Computed values

W₂Ir₃Zn [#123], neutral W-on-Zn antisite (W_Zn), 24-site supercell by optPBE-vdW => density of states within about 0.4 eV of the Fermi level 0.433 states/eV per atom